{"formula": "Rh3Ir4Pt2", "sg": "#12", "xc": "r²SCAN", "interband ε2 (0.5 eV)": 231, "interband ε2 (0.75 eV)": 114, "interband ε2 (1 eV)": 71, "interband ε2 (1.25 eV)": 54, "interband ε2 (1.5 eV)": 44, "interband ε2 (2 eV)": 34}